Calculated properties

hybrid DFT (HSE06) gives ordered Hf0.5Zr0.5Cl4 in C2, no. 5 a calculated band gap of 4.47 eV.
r2SCANh gives Mg3Si5As6 in R3 a calculated band gap of 1.99 eV.
hybrid DFT (HSE06) predicts that orthorhombic GeN2Zn in Pna21, no. 33 has a calculated band gap of 3.21 eV. As measured, GeN2Zn (Pna21) has a band gap of 3.2 eV.
DFT (r2SCAN) gives BaFGaO4Sr2 in I4/mcm, no. 140 a calculated band gap of 4.78 eV.
hybrid DFT (HSE06) predicts that Mg3Al3N5 in R3m has a calculated band gap of 3.37 eV.
hybrid DFT (HSE06) predicts that InLiNiZr in F-43m, no. 216 has a calculated band gap of 0.83 eV.
HSE06+D3 gives SiSeS in Pna21 a calculated band gap of 3.15 eV.
hybrid DFT (HSE06) gives PbIn2S4 in Pnma a calculated band gap of 2.14 eV.
DFT (r2SCAN) predicts that ilmenite-type O3TiZn in R-3, no. 148 has a calculated band gap of 3.48 eV. When O3TiZn (R-3) is measured, the band gap is 3.1 eV.
DFT (r2SCAN) gives AlBeP3Sn in Imm2, no. 44 a calculated band gap of 1.53 eV.
hybrid DFT (HSE06) gives orthorhombic BiSbSe3 in Pnma a calculated band gap of 1.34 eV.
GW (G0W0@r2SCAN) gives AlBO3 in C2/c, no. 15 a calculated band gap of 8.58 eV.